First-principles data

At the a learned potential, harmonic, on a structure that the potential relaxed and DFT didn't level, Pt3 Zr5 (No. 193) shows a minimum optical mode frequency at Γ from a machine-learning force field (MLFF, imaginary modes negative) of 43 cm-1, a highest zone-centre mode wavenumber from an ML force field neglecting LO/TO splitting of 283 cm-1, a lowest phonon frequency at cell-doubling wavevectors from a machine-learning potential (negative if imaginary) of 42 cm-1, a MLIP minimum phonon frequency ω_min (negative if imaginary, otherwise 0) of 0 cm-1, a MLIP maximum phonon frequency of 283 cm-1 and a first moment of the normalised phonon DOS from a machine-learned potential of 129 cm-1.
According to a learned potential, harmonic, on a structure that the potential relaxed and DFT didn't, Ge6 Y5 (No. 65) (element: Y) has a minimum optical mode frequency at Γ from a machine-learning force field (MLFF, imaginary modes negative) of 26 cm-1, a highest zone-centre mode wavenumber from an ML force field neglecting LO/TO splitting of 266 cm-1, a lowest phonon frequency at cell-doubling wavevectors from a machine-learning potential (negative if imaginary) of -17 cm-1, a MLIP minimum phonon frequency ω_min (negative if imaginary, otherwise 0) of -17 cm-1 and a MLIP maximum phonon frequency of 269 cm-1.
At the a learned potential, harmonic, on a structure that the potential relaxed and DFT didn't level, In1 S3 Sb1 (No. 11) shows a minimum optical mode frequency at Γ from a machine-learning force field (MLFF, imaginary modes negative) of 25 cm-1, a highest zone-centre mode wavenumber from an ML force field neglecting LO/TO splitting of 310 cm-1, a lowest phonon frequency at cell-doubling wavevectors from a machine-learning potential (negative if imaginary) of 11 cm-1, a MLIP minimum phonon frequency ω_min (negative if imaginary, otherwise 0) of 0 cm-1, a MLIP maximum phonon frequency of 317 cm-1 and a first moment of the normalised phonon DOS from a machine-learned potential of 172 cm-1.